We ran GGA-PBEsol on a single Pb adatom on Hf(0001) and found that its shortest interatomic distance to Hf at the equilibrium adsorption site (lowest in energy) is 3.04 Å, its height above the topmost atom of the clean surface at the most stable adsorption site is 2.43 Å, its absolute Hirshfeld spin moment of the adatom at its most stable site is 0.00 μ_B and its energy in the hcp hollow less that in the fcc hollow is -0.130 eV.